Computed values

| formula | space group | method | ρ [g/cm3] | E_coh per atom [eV/atom] | DOS at the Fermi level [per eV per atom] |
|---|---|---|---|---|---|
| ScNbBe2C2 | P-6m2 | r2SCAN | 5.16 | 6.07 | 0.115 |